We ran r2SCAN+rVV10 on YbBr2 (space group Pbca) and found that its electron mass (along c) is 0.26 m_e, its electron mass (along a) is 0.31 m_e and its electron mass (along b) is 0.32 m_e.
When FePt2Cu (space group R-3m) is calculated with DFT (r2SCAN), the nearest neighbours (Fe–Pt) is 2.65 Å and the nearest neighbours (Pt–Cu) is 2.67 Å.
When KTlIn2I4 (space group P2/m) is calculated with r2SCAN+rVV10, the band centre from the valence band top (filled shells, In 5s) is -3.03 eV, the electrons per atom (filled shells, In 5p) is 1.0, the electrons per atom (filled shells, I 5p) is 5.3 and the band centre from the valence band top (filled shells, I 5p) is -2.33 eV.
When Ti4MnCo5 (space group P4/mmm) is calculated with DFT (r2SCAN), the volume is 13 Å³ per atom.
When Na5AuO2Se (space group P4/mmm) is calculated with r2SCAN shifted to the HSE06 gap, the onset of direct absorption at 1 per μm is 3.39 eV, the computed onset above band gap is 0.56 eV, the onset of direct absorption at 10 per μm is 3.90 eV, the direct absorption at 589 nm is 0.00 per μm and the efficiency of an ideal solar cell 0.5 μm thick by direct absorption is 1.7 %.
When FeAu2ScO6 (space group C2/c) is calculated with r2SCAN+U, the sizes of spin moments (with spin-orbit coupling, Fe) is 3.90 μB.
We ran DFT (r2SCAN) on Tm4Rh7Ge6 (space group Im-3m) and found that its volume is 17 Å³ per atom.
When Sr3SnRuO7 (space group I4mm) is calculated with DFT (r2SCAN), the states at the Fermi level per eV per atom of its element (Sr 4d) is 0.025, the states at the Fermi level per eV per atom of its element (Sn 5s) is 0.001, the states at the Fermi level per eV per atom of its element (Sn 5p) is 0.003, the states at the Fermi level per eV per atom of its element (Ru 4d) is 1.48 and the states at the Fermi level per eV per atom of its element (O 2p) is 0.094.
We ran r2SCAN+rVV10 on Li2ScInCl6 (space group R-3) and found that its electron density of states mass is 6.0 m_e, its effective density of conduction states at 300 K is 3.7e+20 per cm³, its distance to the next conduction band is 0.03 eV, its hole mass is 1.1 m_e, its hole density of states mass is 1.2 m_e and its effective density of valence states at 300 K is 3.2e+19 per cm³.
We ran hybrid DFT (HSE06) on (O2)Mn2F9 (space group C2/c) and found that its computed least direct gap is 2.55 eV.
When VNiPt14 (space group P4/mmm) is calculated with DFT (r2SCAN), the states at the Fermi level is 1.23 per eV per atom.
We ran DFT (r2SCAN) on Sc2IrGa (space group Fm-3m) and found that its nearest neighbours (Sc–Ga) is 2.84 Å and its nearest neighbours (Sc–Ir) is 2.84 Å.